Calculated properties

compound	space group	case	theory	cell volume per atom [Å^3/atom]
Ti2ZrRuN4	P-6m2	at 9 GPa	r²SCAN+SOC	10.1